Co4SbAs3S4 (space group P1) by r2SCAN+rVV10 → enthalpy of formation -0.51 eV/atom